- cuprite (Cu<sub>2</sub>O): GGA-PBEsol frequency of the lowest Γ-point optical mode (negative values denote imaginary frequencies) 64.70 cm-1, Δn (n<sub>e</sub> − n<sub>o</sub>) 0.000